The reaction O-[C4H12NSi]* + HfCpCl3 → O-Hf(C5H5)Cl2* + [C4H12NSi]Cl (HfCpCl3 = trichloro(cyclopentadienyl)hafnium) at a full inhibitor layer of bis(dimethylamino)dimethylsilane (bound by SiMe2(NMe2)2 + H* → SiC4H12N* + C2H7N; 1.7 per nm²), less one molecule per cell, on amorphous HfO₂ with 6.7 OH per 100 Å² of surface (1.19 nm² cell, gas at 10 Pa) was studied in transition-state theory on r2SCAN+rVV10 (remark: not checked against measurements; one patch of a glass that a learned potential made; with estimated vibrations), where its log10(r_net / s⁻¹) per site at 150 °C, competing reactions neglected equals -17.0, its log10(r_net / s⁻¹) per site at 250 °C, competing reactions neglected equals -14.3 and its log10(r_net / s⁻¹) per site at 350 °C, competing reactions neglected equals -12.4.

Within transition-state theory on HSE06-D3(BJ)//r2SCAN+rVV10, the reaction O-H* + Hf(MeCp)2Me(OMe) → O-Hf(MeCp)2Me* + MeOH (Hf(MeCp)2Me(OMe) = methoxo(methyl)bis(methylcyclopentadienyl)hafnium) at a full inhibitor layer of (dimethylamino)trimethylsilane (bound by SiMe3(NMe2) + H* → SiC3H9* + C2H7N; 2.8 per nm²), less one molecule per cell, on amorphous SiO2 with 4.1 OH per nm² (1.45 nm² cell, gas at 10 Pa) (remark: not checked against measurements; an unconfirmed saddle; one patch of a glass that a learned potential made; the separated products may be too high; the slab has a lower form; with estimated vibrations) is found to have a log10(r_net / s⁻¹) per site at 150 °C, competing reactions neglected of -2.2, a log10(r_net / s⁻¹) per site at 250 °C, competing reactions neglected of -2.3 and a log10(r_net / s⁻¹) per site at 350 °C, competing reactions neglected of -2.5.

Within transition-state theory on optB88-vdW//r2SCAN+rVV10, the reaction [C5H6O2]H* + Ru(dmpd)2 → [C5H6O2]Ru(dmpd)* + Hdmpd (Ru(dmpd)2 = bis(2,4-dimethylpentadienyl)ruthenium) at a full inhibitor layer of acetylacetone (enol) (bound by Hacac → C5H7O2* + ½ H2; 2.5 per nm²) on bare Ru(0001) (1.57 nm² cell, gas at 10 Pa) (remark: not checked against measurements; with estimated vibrations) is found to have a log10(r_net / s⁻¹) per site at 150 °C, competing reactions neglected of -10.7, a log10(r_net / s⁻¹) per site at 250 °C, competing reactions neglected of -9.2 and a log10(r_net / s⁻¹) per site at 350 °C, competing reactions neglected of -8.1.

The reaction OH* + BuCCH → C6H9* + H2O (BuCCH = 1-hexyne) on amorphous Al2O3 with 7.2 OH per nm² (1.11 nm² cell, gas at 10 Pa) was studied in transition-state theory on HSE06-D3(BJ)//r2SCAN+rVV10 (remark: r2SCAN+rVV10 missed its lab check on sticking probabilities; includes a surface proton's move; one patch of a glass that a learned potential made; the slab has a lower form), where its log10(r_net / s⁻¹) per site at 150 °C, competing reactions neglected equals -10.9, its log10(r_net / s⁻¹) per site at 250 °C, competing reactions neglected equals -8.4, its log10(r_net / s⁻¹) per site at 350 °C, competing reactions neglected equals -6.7 and its log10(r_net / s⁻¹) per site at 450 °C, competing reactions neglected equals -5.5.

The reaction C5H7O2* + H* → Hacac at a full inhibitor layer of acetylacetone (enol) (bound by Hacac + NH2* → C5H7O2* + NH3; 3.4 per nm²) on a-Si₃N₄ with 4.3 NH₂/nm² and 4.3 NH/nm² (1.16 nm² cell) was studied in transition-state theory on HSE06-D3(BJ)//r2SCAN+rVV10 (remark: r2SCAN+rVV10 missed its lab check on layers' densities and losses; a higher saddle may lie on the way; from a constrained structure, not a true saddle; its edge-sharing tetrahedra may be unusually reactive; one patch of a glass that a learned potential made; the loss may only thin the layer; the product isn't quite the equation's; the slab has a lower form; with estimated vibrations), where its log10(r_net / s⁻¹) per site at 150 °C, competing reactions neglected equals -39.6, its log10(r_net / s⁻¹) per site at 250 °C, competing reactions neglected equals -29.5, its log10(r_net / s⁻¹) per site at 350 °C, competing reactions neglected equals -22.6 and its log10(r_net / s⁻¹) per site at 450 °C, competing reactions neglected equals -17.6.

The reaction [C3H8N]* + HfCp(NMe2)3 → NMe2* + [C3H8N]Hf(C5H5)(NMe2)2* (HfCp(NMe2)3 = (cyclopentadienyl)tris(dimethylamido)hafnium) at a full inhibitor layer of trimethylamine (bound by NMe3 → C3H8N* + ½ H2; 3.4 per nm²) on bare tungsten(110) (1.48 nm² cell, gas at 10 Pa) was studied in transition-state theory on optB88-vdW//r2SCAN+rVV10 (remark: not checked against measurements; from a constrained structure, not a true saddle; the final products' energy is unknown; with estimated vibrations), where its log10(r_net / s⁻¹) per site at 150 °C, competing reactions neglected equals -36.3, its log10(r_net / s⁻¹) per site at 250 °C, competing reactions neglected equals -30.7 and its log10(r_net / s⁻¹) per site at 350 °C, competing reactions neglected equals -26.9.